{"compound": "CaAg2PbSSe3", "space_group": "P1", "method": "MACE-MPA-0 (machine-learned potential)", "K0 [GPa]": 35}
{"compound": "CsCl-type MnPd", "system": "(001) biaxial strain, ε = -2.4%", "method": "PBEsol", "remark": "not the ground state", "net magnetic moment μ [μB/atom]": 2.22}
{"compound": "monoclinic Hf2Se5S", "space_group": "No. 6", "system": "in the Ti2Se5S lattice", "method": "GAM", "DOS near EF (about ±0.2 eV) [states/eV per atom]": 0.146}
{"compound": "orthorhombic Nb11Ru", "space_group": "No. 71", "system": "under uniaxial strain of -1.5% in the [010] direction", "method": "r2SCAN", "volume per atom [Å^3/atom]": 17.4}
{"compound": "tetragonal Ag4Mg5Tl", "space_group": "No. 123", "method": "PET-OMat-S (machine-learned potential)", "volume per atom [Å^3/atom]": 19.7}
{"compound": "orthorhombic CrAu2", "space_group": "No. 62", "method": "HSE06", "remark": "not the ground state", "net magnetic moment μ [μB/atom]": 1.48}
{"compound": "tetragonal BeZnO2", "space_group": "No. 122", "method": "DD-r2SCANH", "calculated minimum vertical band gap [eV]": 5.794}
{"compound": "monoclinic Na2Li2IrO4", "space_group": "No. 12", "method": "PET-OMat-S (machine-learned potential)", "remark": "without LO-TO splitting", "highest optical phonon frequency at Γ [cm-1]": 578}